First-principles data

the reaction MoO2F2* → MoO2F* + F* on Mo(110) precovered with 23.2 B per nm², 1.12 nm² cell | harmonic transition-state theory on optB88-vdW//rev-vdW-DF2 (remark: the same calculation in rev-vdW-DF2 missed its lab check on clean surfaces' barriers; may be too fast, as any rise to the separated fragments isn't counted) | log10 of the forward rate constant in s⁻¹ (200 °C): 9.1 | log10 of the forward rate constant in s⁻¹ (300 °C): 9.6 | log10 of the forward rate constant in s⁻¹ (400 °C): 10.0 | log10 of the reaction probability per collision from the gas (300 °C): -2.5
Al(CH3)3Cl_ads + RuCl(CO)3_ads → Ru(CH3)Cl(CO)3_ads + Al(CH3)2Cl_ads over Ru(0001) | harmonic transition-state theory on r²SCAN+rVV10//rev-vdW-DF2 (remark: the same calculation in rev-vdW-DF2 missed its lab check on barriers; a bond is so stretched that an adsorbate may be little more than its pieces; close to its periodic image, so may depend on the cell's size; the barrier may be far too high, as the path may not begin at the reactant's lowest pose; the path may not begin at the reactant's pose; only an estimate, as no saddle converged) | log10 of the forward rate constant in s⁻¹ (200 °C, per site at unit coverages): -13.4 | log10 of the forward rate constant in s⁻¹ (300 °C, per site at unit coverages): -8.5 | log10 of the forward rate constant in s⁻¹ (400 °C, per site at unit coverages): -5.0